{"compound": "Cd4 O8 Si1 Sn1", "space_group": "P2/m, #10", "method": "SevenNet-l3i5 (machine-learned potential)", "bulk modulus [GPa]": 147}
{"compound": "Al2 N5 Sc3", "space_group": "C2/m, #12", "system": "neutral aluminum-on-scandium antisite (site 1 of 2), cell size N_atoms = 30", "method": "PBEsol", "calculated widest gap near the Fermi level [eV]": 0.591, "calculated gap between filled and empty levels [eV]": 0.591}
{"compound": "Sn3 Te2", "space_group": "P2₁/m, #11", "system": "(010) surface plane, 6.0 Å thick film", "method": "PBE", "electron affinity [eV]": 4.08}
{"compound": "W3Mo5", "space_group": "Pmmm", "method": "PET-OMAD-S (machine-learned potential)", "shear modulus (Hill average) [GPa]": 103.2, "Young's modulus (Hill average) [GPa]": 275.1, "Poisson's ratio (Hill average)": 0.332}
{"compound": "cadmium oxide", "space_group": "F4̄3m, #216", "system": "(110) surface plane, 10.8 Å thick film", "method": "HSE06", "calculated smallest direct gap [eV]": 1.497, "experiment": "bulk CdO (Fm-3m): smallest direct gap 2.3 eV (approximate)"}
{"compound": "Si4 Ta1 Ti1", "space_group": "Amm2, #38", "system": "neutral titanium-on-tantalum antisite, cell size N_atoms = 30", "method": "r2SCAN+D3(BJ)", "density of states within about 0.4 eV of the Fermi level [states/eV per atom]": 0.348}
{"compound": "tetragonal Mn2As", "space_group": "P4/nmm", "system": "(001) surface, 12.6 Å film", "method": "PBE", "surface energy [J/m²]": 1.20}
{"compound": "Cd1 Cl4 Zn1", "space_group": "C2/m, #12", "system": "two-dimensional crystal, 2 ML", "method": "optB88-vdW", "electron affinity [eV]": 4.27}
{"compound": "Pb3 S2 Se1", "space_group": "I4/mmm, #139", "system": "(110) surface plane, 9.0 Å thick film", "method": "PBEsol", "electron affinity [eV]": 3.62}
{"compound": "O4 Ti1 V1", "space_group": "Pmc2₁, #26", "method": "PBEsol", "lattice constant a [Å]": 3.769, "lattice constant b [Å]": 8.710, "lattice constant c [Å]": 5.830, "density [g/cm³]": 2.825, "mean distance to the nearest neighbour [Å]": 1.816, "mean distance from Ti to its 5 nearest neighbours [Å]": 1.890}
{"compound": "In5As2Sb3", "space_group": "I-4m2", "method": "PET-OMAD-S (machine-learned potential)", "bulk modulus [GPa]": 46}
{"compound": "Mo1 S1 Se1", "space_group": "P6₃mc, #186", "system": "two-dimensional crystal, 3 ML", "method": "LDA", "remark": "doubtful", "electron affinity [eV]": 3.90}
{"compound": "HfTiS2Se2", "space_group": "P3m1", "method": "rVV10", "lattice constant a [Å]": 3.635, "lattice constant c [Å]": 11.93}
{"compound": "Pt2 Se3 Te1", "space_group": "P3̄m1, #164", "method": "rev-vdW-DF2", "density of states within about 0.4 eV of the Fermi level [states/eV per atom]": 0.317}
{"compound": "ilmenite cadmium titanate", "space_group": "R3̄, #148", "system": "(101̄1) surface plane, 13.0 Å thick film", "method": "r2SCAN", "ionization potential [eV]": 6.40}
{"compound": "L12 ZrIr₃", "space_group": "Pm3̄m, #221", "system": "(111) surface plane, 6.9 Å thick film", "method": "LDA", "density of states within about 0.2 eV of the Fermi level [states/eV per atom]": 1.159}
{"compound": "C15 ScIr₂", "space_group": "Fd3̄m, #227", "system": "platinum at the iridium position, 6.25% Pt substitution", "method": "r2SCAN", "density of states within about 0.4 eV of the Fermi level [states/eV per atom]": 0.712}
{"compound": "3R-molybdenum disulfide", "space_group": "R3m, #160", "system": "two-dimensional crystal, layer number N = 1", "method": "rev-vdW-DF2", "electron affinity [eV]": 4.24, "experiment": "MoS2 (P63/mmc): electron affinity 4 eV"}
{"compound": "Ge1 Pt2 Si1", "space_group": "Pmn2₁, #31", "method": "rSCAN", "remark": "doubtful: it includes the strain energy of another functional's geometry", "formation energy [eV per atom]": -0.55}
{"compound": "Ag1 Pb3", "space_group": "Fm3̄m, #225", "method": "LDA", "density of states within about 0.4 eV of the Fermi level [states/eV per atom]": 0.559, "highest zone-centre vibration of the computed cell [cm⁻¹]": 78.98}
{"compound": "Al1 Cd1 Si2 Sr1", "space_group": "P3m1, #156", "method": "PBE", "formation energy [eV per atom]": -0.13}
{"compound": "Mo1 Se2 Te2 W1", "space_group": "P6̄m2, #187", "system": "neutral interstitial hydrogen, cell size N_atoms = 24", "method": "rev-vdW-DF2", "remark": "doubtful", "calculated widest gap near the Fermi level [eV]": 0.615}
{"compound": "C6 Si5 Sn1", "space_group": "R3, #146", "system": "neutral silicon vacancy (site 3 of 3), cell size N_atoms = 24", "method": "PBE", "mean outward shift of the defect site's first shell of neighbours [Å]": 0.238, "largest shift of a host atom [Å]": 0.241}
{"compound": "Pb6S5Se", "space_group": "C2/m", "method": "PBE", "bulk modulus [GPa]": 52}
{"compound": "Co1 Hf1 Si1", "system": "thin film exposing the (110) face, about 8 Å thick, orientation given in the ordered crystal's axes, with iron in place of the outermost cobalt", "method": "PBE", "largest spin moment on one atom [μB]": 1.050}
{"compound": "Cd3Hg2S3Se2", "space_group": "R3m", "system": "(11-20) surface, 8.6 Å film", "method": "r2SCAN+D3(BJ)-ATM", "electron affinity [eV]": 4.46}
{"compound": "Ge1 O4 Si1", "space_group": "Pmmm, #47", "method": "HSE06@PBE", "calculated widest gap near the Fermi level [eV]": 4.930, "calculated gap between filled and empty levels [eV]": 4.930}
{"compound": "F6 Sc1 Y1", "space_group": "Fm3̄m, #225", "system": "zirconium at the yttrium position, on 1 of 4 sublattice sites", "method": "PBEsol", "calculated widest gap near the Fermi level [eV]": 6.336, "calculated gap between filled and empty levels [eV]": 0.000}
{"compound": "cesium hexafluorozirconate", "space_group": "P3̄m1, #164", "system": "(101̄0) surface plane, 5.4 Å thick film", "method": "HSE06@PBE", "electron affinity [eV]": 0.58}
{"compound": "C4 Ge1 Si4 Sn1", "space_group": "P3m1, #156", "system": "neutral germanium-on-silicon antisite (site 2 of 4), cell size N_atoms = 30", "method": "LDA", "density of states within about 0.4 eV of the Fermi level [states/eV per atom]": 0.137}
{"compound": "Si8CGe7", "space_group": "Amm2", "method": "MACE-MPA-0 (machine-learned potential)", "formation energy [eV per atom]": 0.14}
{"compound": "chalcopyrite copper indium diselenide", "method": "PBE", "remark": "doubtful: it includes the strain energy of another functional's geometry", "formation energy [eV per atom]": -0.43, "experiment": "formation enthalpy -200 kJ/mol"}